Calculated properties

Calculations on cubic Y4AuGa12 (Im-3m, #229) with r²SCAN yield a reflectance (450 nm) of 67 %, a reflectance (550 nm) of 67 %, a reflectance (633 nm) of 67 % and a reflectance (650 nm) of 67 %.
Calculations on Ta2Nb3Mo4 (P-3m1) with r²SCAN yield a reflectance (450 nm) of 57 %, a reflectance (550 nm) of 58 %, a reflectance (633 nm) of 59 % and a reflectance (650 nm) of 59 %.
Calculations on BaTaRuAs2 (I-4m2) with r²SCAN yield a reflectance (450 nm) of 41 %, a reflectance (550 nm) of 39 %, a reflectance (633 nm) of 35 % and a reflectance (650 nm) of 35 %.
With r²SCAN, we obtain for tetragonal LaY2MgCo (P4/mmm, #123) a reflectance (450 nm) of 51 %, a reflectance (550 nm) of 54 %, a reflectance (633 nm) of 58 % and a reflectance (650 nm) of 59 %.